Calculated properties

When an I atom (bonded to Hf, and to Si of the surface; one of 2 alike) of intact adsorbed HfI4 on bare Si(100) in the p(2×2) buckled-dimer reconstruction (coverage 0.85 per nm²) is calculated with PBEsol ΔSCF on r2SCAN+rVV10 geometries (remark: its lab check passed, but had no case like this), the core-level I 3d5/2 binding energy (from the vacuum level of the adsorbate-free surface, calibrated to one measured line) is 625.21 eV.
When an I atom (bonded to Ti; accepting an H bond from O; one of 3 alike) of intact adsorbed TiI4 on a-Al2O3 (7.2 OH/nm²) (coverage 0.90 per nm²) is calculated with r2SCAN ΔSCF on r2SCAN+rVV10 geometries (remark: its lab check passed, but had no case like this; one small patch, and a learned potential made the glass; the surface is metastable, as it has a lower form; partly dissociated, with a bond stretched by over 18%; a bond of the surface opens), the core-level I 3d5/2 binding energy (from the vacuum level of the adsorbate-free surface, calibrated to one measured line) is 623.88 eV.
When an I atom (bonded to Si) of intact adsorbed SiH2I2 on Ir(111), with a quarter layer of O in fcc hollows (2×2) (coverage 0.98 per nm²) is calculated with RPBE ΔSCF on r2SCAN+rVV10 geometries (remark: its lab check passed, but had no case like this; at best metastable, as a reacted form is lower; a charge-transfer final state, so the main line may lie higher), the core-level I 3d5/2 binding energy (from the Fermi level, calibrated to one measured line) is 618.57 eV.
We ran RPBE ΔSCF on r2SCAN+rVV10 geometries on an I atom (bonded to Hf, and to 2 Ru of the surface; one of 2 alike) of intact adsorbed HfI4 on adsorbate-free Ru(0001) (coverage 0.99 per nm²) (remark: its lab check passed, but had no case like this; partly dissociated, with a bond stretched by over 18%) and found that its core-level I 3d5/2 binding energy (from the Fermi level, calibrated to one measured line) is 620.14 eV.
When an I atom (bonded to Hf, and to Mo of the surface) of intact adsorbed HfI4 on adsorbate-free Mo(110) (coverage 0.89 per nm²) is calculated with PBEsol ΔSCF on r2SCAN+rVV10 geometries (remark: its lab check passed, but had no case like this; partly dissociated, with a bond stretched by over 18%), the core-level I 3d5/2 binding energy (from the Fermi level, calibrated to one measured line) is 620.00 eV.
When an I atom (in HfI4; bonded to Hf, and to Si of the surface) of reacted HfI4 (inserted into a surface Si-O bond) on dried amorphous SiO2 surface with strained, exposed Si and a free OH density of 1.4 nm⁻² (coverage 0.69 per nm²) is calculated with PBEsol ΔSCF on r2SCAN+rVV10 geometries (remark: its lab check passed, but had no case like this; one small patch, and a learned potential made the glass; the surface is metastable, as it has a lower form; other products may be lower), the core-level I 3d5/2 binding energy (from the vacuum level of the adsorbate-free surface, calibrated to one measured line) is 626.20 eV.
When an I atom (in ISi; bonded to Si) of reacted SiI4 (split into ISi (on Rh) and 3 × I (on Rh)) on adsorbate-free Rh(111) (coverage 1.01 per nm²) is calculated with RPBE ΔSCF on r2SCAN+rVV10 geometries (remark: its lab check passed, but had no case like this; other products may be lower; a charge-transfer final state, so the main line may lie higher), the core-level I 3d5/2 binding energy (from the Fermi level, calibrated to one measured line) is 619.61 eV.
We ran RPBE ΔSCF on r2SCAN+rVV10 geometries on an I atom (bonded to 2 Ru of the surface) of reacted SiH2I2 (split into SiH (on Ru), H (on Ru), I (on Ru) and I (on Al and Ru)) on pristine RuAl (110) facet (coverage 1.00 per nm²) (remark: its lab check passed, but had no case like this; other products may be lower) and found that its core-level I 3d5/2 binding energy (from the Fermi level, calibrated to one measured line) is 619.67 eV.
We ran HSE06 ΔSCF on r2SCAN+rVV10 geometries on an I atom (in a molecule with no bond to the surface; accepting an H bond from N) of intact adsorbed SiH2I2 on amorphous Si3N4 (NH2: 4.3 nm⁻², NH: 4.3 nm⁻²) (coverage 0.86 per nm²) (remark: its lab check passed, but had no case like this; one small patch, and a learned potential made the glass; the surface is metastable, as it has a lower form; partly dissociated, with a bond stretched by over 18%) and found that its core-level I 3d5/2 binding energy (from the vacuum level of the adsorbate-free surface, calibrated to one measured line) is 622.13 eV.
When an I atom (in H2ISi; bonded to Si, and to Ge of the surface) of reacted SiH2I2 (split into H2ISi (on Ge) and I (on Ge)) on bare Ge(100) in the p(2×2) buckled-dimer reconstruction (coverage 0.78 per nm²) is calculated with r2SCAN ΔSCF on r2SCAN+rVV10 geometries (remark: its lab check passed, but had no case like this; other products may be lower), the core-level I 3d5/2 binding energy (from the vacuum level of the adsorbate-free surface, calibrated to one measured line) is 625.34 eV.
We ran RPBE ΔSCF on r2SCAN+rVV10 geometries on an I atom (bonded to C, and to Ti of the surface) of intact adsorbed EtI on pristine TiN (100) facet (coverage 0.86 per nm²) (remark: its lab check passed, but had no case like this) and found that its core-level I 3d5/2 binding energy (from the Fermi level, calibrated to one measured line) is 620.72 eV.
When an I atom (bonded to Si of the surface) of reacted HI (split into I (on Si) and H (on Si)) on bare NiSi(010), in the setting Pnma, whose b is the shortest axis (coverage 0.89 per nm²) is calculated with r2SCAN ΔSCF on r2SCAN+rVV10 geometries (remark: its lab check passed, but had no case like this; the thin slab distorts; the surface is metastable, as it has a lower form; other products may be lower), the core-level I 3d5/2 binding energy (from the Fermi level, calibrated to one measured line) is 619.21 eV.